Calculated properties

formula  space group  system  functional  result
GaYN₂  C2/m  -  PBEsol  average electron effective mass 0.42 m_e
Si₂C₃  Imma  (010) biaxial strain, ε = +1.6%  rVV10  calculated band gap 0.00 eV
Cd₅SSeTe₃  R3m  (0001) biaxial strain, ε = +4.5%  PBEsol  calculated band gap 0.33 eV
Ba3MoO6  C2/m  +6.75% shear strain between [100] and [010]  PBEsol  directionally averaged hole effective mass (harmonic mean) 1.836 m_e; ΔE vs. the undeformed cell 2.305 meV per atom; shearing stress (τ) 0.840 GPa